We ran DFT (PBEsol) on the (001) surface plane of tetragonal intermetallic AgCu [P4/nmm] (7.2-Å-thick slab) and found that its specific surface energy is 1.1 J/m^2. We ran PBE0 on Bi(Mo) in molybdenite (MoS₂) [P6₃/mmc] (sublattice concentration 1/8) (remark: doubtful: the moment doesn't fit the electron count, so bands are partly filled on this k-mesh) and found that its calculated HOMO-LUMO gap is 0.000 eV, its total magnetic moment per cell is 0.502 μ_B and its maximum local spin moment is 0.122 μ_B. Measurements on AlP (cubic, F-43m) find a density of 2.4 g/cm³ (300 K). We ran DFT (PBE) on monoclinic aluminum phosphide (AlP) [C2/m] and found that its unit-cell edge length a is 6.728 Å, its unit-cell edge length b is 3.886 Å, its c-axis length is 6.958 Å, its mass per unit volume is 2.235 g/cm3, its average nearest-neighbor distance ⟨dNN⟩ is 2.323 Å and its average distance d_avg from P to the 4 nearest atoms is 2.364 Å. We ran DFT (PBE) on SrSnPb2 [P4/mmm] and found that its volume is 31 Å³/atom. When CsPbBrCl2 [P4/mmm] is calculated with PET-OMAD-S (machine-learned potential), the polycrystalline shear modulus in the Voigt-Reuss-Hill approximation is 7.26 GPa, the aggregate Young's modulus Y (VRH) is 19.61 GPa, the highest Γ-point phonon frequency of the simulation cell is 130.8 cm^-1, the νH is 0.351, the polycrystalline longitudinal sound velocity is 2.685 km/s and the polycrystalline shear wave velocity is 1.285 km/s. We ran DFT (PBEsol) on the (111) surface plane of cubic intermetallic Co₃Au [Pm-3m] (6.3-Å-thick slab) and found that its N(E) within ~0.2 eV of EF is 0.872 states/eV per atom and its maximum local spin moment is 1.764 μ_B. We ran HSEsol on a sheet of NbSTe (remark: doubtful: this k-mesh is coarse for a metal) and found that its WF is 5.2 eV. When the (010) surface plane of orthorhombic yttrium indium nitride (YIn₂N₃) [Immm] (9.7-Å-thick slab) is calculated with MACE-MPA-0 (machine-learned potential), the specific surface energy is 0.8 J/m^2. When the (11-20) surface plane of trigonal gallium aluminum phosphide (GaAl₂P₃) [P3m1] (9.6-Å-thick slab) is calculated with DFT-LDA, the specific surface energy is 1.1 J/m^2. When Hg(Mg)× (5-fold site) in hexagonal intermetallic Mg₅Hg₃ [P6₃/mcm] (32-atom supercell) is calculated with DFT (PBE), the N(E) within ~0.4 eV of EF is 0.321 states/eV per atom. We ran HSE06@PBE on the (010) surface plane of M'-O₄TaY [P2/c] (16.3-Å-thick slab) and found that its E_vac − E_CBM is 2.8 eV. We ran PET-OMAD-S (machine-learned potential) on monoclinic K₄P₁₂Si₉Sn₃ [Pm] and found that its polycrystalline shear modulus in the Voigt-Reuss-Hill approximation is 15.82 GPa, its aggregate Young's modulus Y (VRH) is 35.98 GPa, its highest Γ-point phonon frequency of the simulation cell is 493.0 cm^-1, its enthalpy of mixing ΔH_mix from the Pnma end members KSn₃P₃ and KSi₃P₃ is 24.16 meV atom⁻¹, its νH is 0.138 and its polycrystalline longitudinal sound velocity is 3.598 km/s.